Calculations on Cu₂ZnTiTe₄ (I4̄) with r²SCAN yield a calculated band gap of 0.50 eV.